First-principles data

Crystal & Space group & Method & Formation energy from the elements [eV/atom] \\
\hline
Ba2As & I-42d & r²SCAN & -1.1 \\
Ti2MnAl & Fm-3m & r²SCAN & -0.3 \\
PtMn2NaAs & P4/nmm & r²SCAN & -0.6 \\
ZrYO2N & P63cm & r²SCAN & -3.2 \\
YSi2N3 & Pnma & r²SCAN & -1.2 \\
BaGe2NbN5 & P21/c & r²SCAN & -0.7 \\
Ca2YP & Immm & r²SCAN & -0.7 \\
Ir2Si3S3 & R-3 & r²SCAN & -0.7 \\